First-principles data

## CoPb$_{2}$ intermetallic (Fddd), lattice fixed to that of CoIn$_{2}$
PBEsol results
density of states within about 0.4 eV of the Fermi energy: 0.700 states/eV per atom

## ordered Sn$_{0.5}$Ge$_{0.5}$Se$_{0.5}$Te$_{0.5}$ (R-3m), R-3m ordered phase, 25% dissimilar pairs
revTPSS results
density of states within about 0.4 eV of the Fermi energy: 0.083 states/eV per atom